Calculated properties

N interstitial at the asymmetric 70° (10 -6 -4 1)/(8 -6 -2 -9) grain boundary in hcp Ru, position 67 in the MLIP stability order of 130 sites (most stable = 1), coverage of 0.99 solute atoms per nm² | GGA-PBEsol (remark: not checked against measurements) | binding energy relative to the solute's most stable bulk Ru site, negative when bound: -0.57 eV